DFT results

Within r2SCAN, HfO2 (Pa-3) (on the lattice of PtO2) is found to have a median energy of the optical transitions of 10.23 eV.
Within r2SCAN, Ba3ZnO4 (Amm2) is found to have a median energy of the optical transitions of 7.555 eV.
Within PBEsol, Al2SSeTe (P1) (remark: doubtful: it relaxed to a cell whose proportions differ from the given one's by over 8%) is found to have a median energy of the optical transitions of 5.105 eV.
YLuC3N6 (R3) was studied in PBEsol, where its median energy of the optical transitions equals 6.441 eV and its hole mass (harmonic mean over directions) equals 0.988 m_e.